Computed values

Task: estimate the r²SCAN+SOC result for Lu2N3Zr (space group P-3m1).
Answer: formation energy from the elements -2.06 eV/atom

Q: What does HSEsol give for Al2PtRh (space group Cmmm)?
A: The computed band-gap energy is 0.00 eV.

In the lab, HfO3Sr (cubic perovskite, Pm-3m) shows a band gap of 6.1 eV.
Task: estimate the DFT-LDA result for HfO3Sr (space group Imma).
Answer: computed band-gap energy 3.84 eV

Q: What does rev-vdW-DF2 give for Hf3SSe5 (space group P3m1)?
A: The CBM effective mass is 0.51 mₑ.